Compound  Symmetry  Case  Theory  Remark  Formation energy with the Fermi level at midgap [eV]
orthorhombic LaMg2N4Nb  Pmn21  La antisite on the Mg site, in the growth environment that most promotes this defect  r²SCAN with HSE06 band edges  further charges may be stable  0.15